1. GaCo4Y [F-43m, no. 216]: SevenNet-0 (machine-learned potential) (remark: without LO-TO splitting) maximum zone-center phonon frequency (no LO-TO splitting) 296 cm^-1
2. La2Ca2O2S3 [C2/m, no. 12]: DFT-LDA cell volume per atom 22 Å³/atom
3. SrNiBr6 [R-3m]: HSE06 hybrid DFT (remark: doubtful: it relaxed to a cell whose proportions differ from the given one's by over 8%) cell volume per atom 35 Å³/atom
4. cubic Laves phase Cr2Nb, -0.8% uniaxial strain along [001]: HSE06 hybrid DFT near-Fermi-level density of states (DOS, window half-width ≈ 0.2 eV) 0.574 states/eV per atom, strain energy E_s 0.225 meV per atom, uniaxial tensile stress (negative in compression) -0.439 GPa
5. SrNbSbO6 [P312]: HSE06+BSE electron–hole binding energy of the lowest direct excitonic state 0.766 eV, RI at 589 nm (incl. excitons) 2.099
6. TlSiO3 [P-31m, no. 162]: MS-PBEl cell volume per atom 15 Å³/atom
7. WSr2BaO6 [C2/m, no. 12]: r2SCAN meta-GGA mean electronic dielectric constant ε_∞ 4.011, long-wavelength index of refraction (isotropic average) 2.003
8. 3R-WS2, -2.4% uniaxial strain along [1-100], other dimensions held: r²SCAN+D3(BJ) lowest Γ-point phonon frequency excluding acoustic modes (imaginary reported as negative) 301.7 cm^-1